DFT results

GGA-PBE run on (10-10)-oriented CoZn surface (P63/mmc), 9.0 Å thick film finished: density of electronic states g(E) within roughly 0.2 eV on either side of the Fermi level = 0.907 states/eV per atom, spin polarization near EF = -58.29 %, largest on-site spin moment = 1.509 μ_B
LAK run on SnSi3 (P3m1) finished: calculated band gap Eg = 0.50 eV
GGA-PBE run on Sc3Ga2AlN6 (Cm), neutral point defect V_Ga (site 2 of 2), 36-atom supercell (remark: doubtful) finished: total spin moment ms of the cell = 2.99 μ_B
SevenNet-0+D3(BJ) (machine-learned potential) run on ReSTe (F-43m) finished: formation enthalpy = -0.46 eV/atom